With r2SCAN+rVV10, we obtain for TaSb [P4/nmm] a density of states at the Fermi energy including spin-orbit interaction of 0.17 per eV per atom.

With HSE06, we obtain for the C<sub>8</sub>H<sub>8</sub>CoN<sub>4</sub>O<sub>2</sub>S<sub>2</sub>(010) surface [P2<sub>1</sub>/c] (outermost layer H, subsurface H and C, from the bulk band edges) a CBM depth below vacuum of 3.1 eV.

With r2SCAN with HSE06 band edges, we obtain for a Bi-on-W antisite (Bi<sub>W</sub>) in Aurivillius-phase Bi<sub>2</sub>W<sub>2</sub>O<sub>9</sub> [Pbcn] an E<sub>ZPL</sub> (electron capture, initial charge 0) of 2.87 eV, a lattice relaxation energy for electron capture by the 0 charge state of 1.24 eV, a mean phonon energy of the q → q − 1 electron-capture transition with q = 0 of 55 meV, a lower-bound estimate of the Huang–Rhys parameter S for electron trapping in charge state 0 of 22.6, a classical barrier for electron capture by multiphonon emission at a center of charge 0 of 0.53 eV and a vertical emission energy for radiative electron capture by the 0 state of 1.62 eV.

With HSE06, we obtain for a H interstitial defect (H<sub>i</sub>) in CuAu-I InAlAs<sub>2</sub> an ε(+/−) − E<sub>v</sub> of 0.93 eV and an E<sub>c</sub> − ε(+/−) of 0.60 eV.

Calculations on the La vacancy (V<sub>La</sub>) in lanthanum magnesium nickel oxide La<sub>2</sub>MgNiO<sub>6</sub> [R-3] with r2SCAN with HSE06 band edges (remark: further charges may be stable) yield an ε(2−/3−) − E<sub>v</sub> of 1.03 eV and an E<sub>c</sub> − ε(2−/3−) of 1.65 eV.

With r2SCAN+rVV10, we obtain for CuS<sub>2</sub>O<sub>6</sub>F<sub>2</sub> [P-1] a computed monolayer energy gap of 1.30 eV and a computed monolayer direct band gap of 1.32 eV.

With r2SCAN, we obtain for the intermetallic SrCoZn<sub>2</sub>Ga(100) surface [P4/mmm] (outermost layer a half layer of SrZn, subsurface CoZnGa) a perpendicular relaxation of the outermost strontium atoms away from the slab's central plane of -0.31 Å and a perpendicular relaxation of the outermost zinc atoms away from the slab's central plane of -0.10 Å.

With r2SCAN, we obtain for a configurationally random alloy of Bi<sub>0.625</sub>Sc<sub>0.375</sub>VO<sub>4</sub> [I4<sub>1</sub>/amd] an average Sc–O bond length of 2.29 Å and an average Bi–O bond length of 2.43 Å.

With r2SCAN with HSE06 band edges, we obtain for vanadium substituting for Ga in indium gallium nitride InGa<sub>2</sub>N<sub>3</sub> [Cmc2<sub>1</sub>] (remark: further charges may be stable) a ZPL for capture of a valence-band hole (initial charge state +1) of 1.44 eV, a reorganisation energy λ for hole capture by a centre of charge +1 of 0.47 eV, a mean phonon energy E<sub>ph</sub> for capture of a hole by the +1 charge state of 81 meV, a HR factor S, lower limit (h⁺ capture, charge state +1) of 5.8, a classical energy barrier for hole capture by multiphonon emission at charge +1 of 0.50 eV and a photoluminescence peak energy for radiative recombination of a valence-band hole with the defect in charge state +1 of 0.97 eV.

Calculations on Ge interstitial migration in calcium platinum germanide CaPtGe<sub>2</sub> [Immm] (path: the easiest that leads in all three directions) with r2SCAN on a learned potential's paths yield an energy barrier for 3D migration of 2.43 eV.

With r2SCAN+rVV10, we obtain for the Sr<sub>5</sub>Sb<sub>3</sub>F(001) surface [I4/mcm] (outermost layer a half layer of SbF, subsurface 2 Sr) a perpendicular relaxation of the outermost antimony atoms away from the slab's central plane of -0.42 Å and a perpendicular relaxation of the outermost fluorine atoms away from the slab's central plane of -0.10 Å.

With r2SCAN, we obtain for the (110) surface of NiGaGe [F-43m] (ending in half a plane of NiGaGe over NiGaGe) a perpendicular relaxation of the outermost nickel atoms away from the slab's central plane of -0.14 Å, a perpendicular relaxation of the outermost gallium atoms away from the slab's central plane of -0.17 Å and a perpendicular relaxation of the outermost germanium atoms away from the slab's central plane of -0.09 Å.